Computed values

When Zn<sub>3</sub>GaRhO<sub>6</sub> [R3m] is calculated with r2SCAN + spin-orbit coupling (remark: The undoped crystal's own electrons and holes change the coefficient by 10 μV/K or more up to 10¹⁸ per cm³ at 600 K and up to 10¹⁹ at 900 K, and the second set's often at heavier doping and lower temperature too. Those values, of which some even have their sign reversed, hang on the gap, and on giving electrons and holes the same relaxation time. r2SCAN usually makes a gap too narrow. HSE06 gives these bands a gap of 2.30 eV; The holes are so heavy that they may hop rather than move in bands, which the calculation assumes), the undoped conductivity σ divided by scattering time τ at 600 K is 0.0026 ×10¹⁸ per Ω m s and the undoped conductivity σ divided by scattering time τ at 900 K is 0.062 ×10¹⁸ per Ω m s.
We ran r2SCAN+rVV10 on MgHgSeS [R3m] and found that its max. phonon frequency is 348 cm-1, its highest LO phonon frequency at Γ is 348 cm-1, its average phonon frequency is 169 cm-1, its Θ<sub>D</sub> from the first moment of the phonon DOS is 324 K, its width of the widest forbidden frequency range between phonon bands is 10 cm-1 and its zero-point energy correction is 31.4 meV/atom.